Calculated properties

compound & system & functional & remark & total electron-impact ionization cross section at 12 eV [Å²] & total electron-impact ionization cross section at 15 eV [Å²] & total electron-impact ionization cross section at 20 eV [Å²] & total electron-impact ionization cross section at 30 eV [Å²] & total electron-impact ionization cross section at 50 eV [Å²] & total electron-impact ionization cross section at 70 eV [Å²] \\
\hline
gaseous BCl3(OH2) & name: aquatrichloroboron & binary-encounter-Bethe (BEB) theory on Hartree-Fock orbitals with an ωB97M-V threshold & not checked against measurements & 0.153 & 1.61 & 4.63 & 8.84 & 12.4 & 13.1 \\
gaseous GeF2(NH2)2 & name: diaminodifluorogermane & binary-encounter-Bethe (BEB) theory on Hartree-Fock orbitals with an ωB97M-V threshold & not checked against measurements & 0.0981 & 0.552 & 1.84 & 4.71 & 7.62 & 8.66 \\
gaseous SnO(OH)2 & name: dihydroxooxotin & binary-encounter-Bethe (BEB) theory on Hartree-Fock orbitals with an ωB97M-V threshold & not checked against measurements & 0.186 & 0.793 & 2.38 & 4.95 & 7.31 & 8.07 \\
gaseous AsOCl2 & name: dichlorooxoarsenic & binary-encounter-Bethe (BEB) theory on Hartree-Fock orbitals with an ωB97M-V threshold & not checked against measurements; its ionization threshold is unsure & 0.118 & 0.901 & 3.17 & 6.47 & 9.29 & 9.94 \\
gaseous Cl2 & name: chlorine & binary-encounter-Bethe (BEB) theory on Hartree-Fock orbitals with an ωB97M-V threshold & not checked against measurements & 0.112 & 0.754 & 2.27 & 4.35 & 6.03 & 6.35 \\
gaseous HC3N & name: cyanoacetylene & binary-encounter-Bethe (BEB) theory on Hartree-Fock orbitals with an ωB97M-V threshold & not checked against measurements & 0.0793 & 0.636 & 2.01 & 4.09 & 6.01 & 6.52 \\
gaseous ZnCl2(OMe2) & name: dichloro(dimethyl ether)zinc & binary-encounter-Bethe (BEB) theory on Hartree-Fock orbitals with an ωB97M-V threshold & not checked against measurements & 0.316 & 2.02 & 5.27 & 10.2 & 14.5 & 15.6 \\
gaseous IrF(CO) & name: carbonylfluoroiridium & binary-encounter-Bethe (BEB) theory on Hartree-Fock orbitals with an ωB97M-V threshold & not checked against measurements; Hartree-Fock's electronic state may differ from DFT's & 0.197 & 0.893 & 2.45 & 5.19 & 7.72 & 8.57 \\
gaseous GaBr3 & name: gallium tribromide & binary-encounter-Bethe (BEB) theory on Hartree-Fock orbitals with an ωB97M-V threshold & not checked against measurements & 0.198 & 2.40 & 6.09 & 10.4 & 13.4 & 13.8 \\
gaseous GaMe2(O2CH) & name: (formato)dimethylgallium & binary-encounter-Bethe (BEB) theory on Hartree-Fock orbitals with an ωB97M-V threshold & not checked against measurements & 0.225 & 0.976 & 3.57 & 7.68 & 11.5 & 12.6 \\
gaseous CrO2(OH)2 & name: dihydroxodioxochromium & binary-encounter-Bethe (BEB) theory on Hartree-Fock orbitals with an ωB97M-V threshold & not checked against measurements; its ionization threshold is unsure; Hartree-Fock's electronic state may differ from DFT's & 0.0110 & 0.227 & 1.48 & 4.14 & 6.90 & 7.99 \\
gaseous n-C4F9 & name: nonafluorobutyl radical & binary-encounter-Bethe (BEB) theory on Hartree-Fock orbitals with an ωB97M-V threshold & not checked against measurements & 0.0768 & 0.198 & 0.692 & 4.16 & 9.15 & 11.6 \\
gaseous SiH3Br & name: bromosilane & binary-encounter-Bethe (BEB) theory on Hartree-Fock orbitals with an ωB97M-V threshold & not checked against measurements & 0.363 & 1.50 & 3.73 & 6.52 & 8.30 & 8.37 \\
gaseous TiOCl2 & name: dichlorooxotitanium & binary-encounter-Bethe (BEB) theory on Hartree-Fock orbitals with an ωB97M-V threshold & not checked against measurements; Hartree-Fock's electronic state may differ from DFT's & 0.0149 & 0.786 & 3.31 & 6.60 & 9.38 & 10.1 \\
gaseous SnCl3I & name: trichloroiodotin & binary-encounter-Bethe (BEB) theory on Hartree-Fock orbitals with an ωB97M-V threshold & not checked against measurements & 0.603 & 2.66 & 7.14 & 12.6 & 16.5 & 16.9 \\
gaseous MnOCl2 & name: dichlorooxomanganese & binary-encounter-Bethe (BEB) theory on Hartree-Fock orbitals with an ωB97M-V threshold & not checked against measurements; its ionization threshold is unsure; Hartree-Fock's electronic state may differ from DFT's & 0.0512 & 0.904 & 3.09 & 6.19 & 8.93 & 9.63 \\
gaseous MoO3 & name: molybdenum trioxide & binary-encounter-Bethe (BEB) theory on Hartree-Fock orbitals with an ωB97M-V threshold & not checked against measurements; Hartree-Fock's electronic state may differ from DFT's & 0.0303 & 0.455 & 1.89 & 4.31 & 6.63 & 7.49 \\
gaseous SiHCl2I & name: dichloroiodosilane & binary-encounter-Bethe (BEB) theory on Hartree-Fock orbitals with an ωB97M-V threshold & not checked against measurements & 0.785 & 2.61 & 6.21 & 10.7 & 13.9 & 14.1 \\
gaseous AsF4 & name: arsenic tetrafluoride & binary-encounter-Bethe (BEB) theory on Hartree-Fock orbitals with an ωB97M-V threshold & not checked against measurements & 0.0100 & 0.108 & 0.438 & 2.30 & 4.57 & 5.62 \\
gaseous WCl6 & name: tungsten hexachloride & binary-encounter-Bethe (BEB) theory on Hartree-Fock orbitals with an ωB97M-V threshold & not checked against measurements; Hartree-Fock's electronic state may differ from DFT's & 0.243 & 2.15 & 7.29 & 14.5 & 20.4 & 21.5 \\
gaseous BH2(OSiMe3) & name: (trimethylsiloxy)borane & binary-encounter-Bethe (BEB) theory on Hartree-Fock orbitals with an ωB97M-V threshold & not checked against measurements & 0.223 & 1.20 & 4.62 & 9.80 & 14.1 & 15.1 \\
gaseous SeH(CF3) & name: hydrido(trifluoromethyl)selenium & binary-encounter-Bethe (BEB) theory on Hartree-Fock orbitals with an ωB97M-V threshold & not checked against measurements & 0.316 & 0.894 & 2.08 & 4.44 & 6.86 & 7.71 \\
gaseous CHF2Br & name: bromodifluoromethane & binary-encounter-Bethe (BEB) theory on Hartree-Fock orbitals with an ωB97M-V threshold & not checked against measurements & 0.167 & 0.957 & 2.27 & 4.49 & 6.64 & 7.30 \\
gaseous ZrH2F2 & name: difluorodihydridozirconium & binary-encounter-Bethe (BEB) theory on Hartree-Fock orbitals with an ωB97M-V threshold & not checked against measurements; Hartree-Fock's electronic state may differ from DFT's & 0.0733 & 0.712 & 1.88 & 3.92 & 5.66 & 6.28 \\
gaseous AlMeCl2 & name: dichloro(methyl)aluminium & binary-encounter-Bethe (BEB) theory on Hartree-Fock orbitals with an ωB97M-V threshold & not checked against measurements & 0.0880 & 1.21 & 4.21 & 8.11 & 11.1 & 11.6 \\
gaseous AsF2Cl & name: chlorodifluoroarsine & binary-encounter-Bethe (BEB) theory on Hartree-Fock orbitals with an ωB97M-V threshold & not checked against measurements & 0.0169 & 0.507 & 1.79 & 4.24 & 6.60 & 7.36 \\
gaseous H2CN & name: methaniminyl radical & binary-encounter-Bethe (BEB) theory on Hartree-Fock orbitals with an ωB97M-V threshold & not checked against measurements & 0.0741 & 0.358 & 1.10 & 2.40 & 3.61 & 3.95 \\
gaseous ZrCl3(NCO) & name: trichloro(isocyanato)zirconium & binary-encounter-Bethe (BEB) theory on Hartree-Fock orbitals with an ωB97M-V threshold & not checked against measurements; Hartree-Fock's electronic state may differ from DFT's & 0.0844 & 1.25 & 4.93 & 10.2 & 14.8 & 16.0 \\
gaseous VOCl2 & name: dichlorooxovanadium & binary-encounter-Bethe (BEB) theory on Hartree-Fock orbitals with an ωB97M-V threshold & not checked against measurements; its ionization threshold is unsure; Hartree-Fock's electronic state may differ from DFT's & 0.101 & 0.990 & 3.31 & 6.52 & 9.26 & 9.94 \\
gaseous FeOCl & name: chlorooxoiron & binary-encounter-Bethe (BEB) theory on Hartree-Fock orbitals with an ωB97M-V threshold & not checked against measurements; its ionization threshold is unsure; Hartree-Fock's electronic state may differ from DFT's; a ground state's spin is unsure & 0.0375 & 0.773 & 2.31 & 4.48 & 6.47 & 7.06 \\
gaseous SiHBr3 & name: tribromosilane & binary-encounter-Bethe (BEB) theory on Hartree-Fock orbitals with an ωB97M-V threshold & not checked against measurements & 0.236 & 2.31 & 6.17 & 10.8 & 14.1 & 14.3 \\
gaseous CuH(hfac) & name: (hexafluoroacetylacetonato)hydridocopper & binary-encounter-Bethe (BEB) theory on Hartree-Fock orbitals with an ωB97M-V threshold & not checked against measurements; Hartree-Fock's electronic state may differ from DFT's & 0.270 & 0.960 & 2.62 & 7.47 & 13.4 & 16.0 \\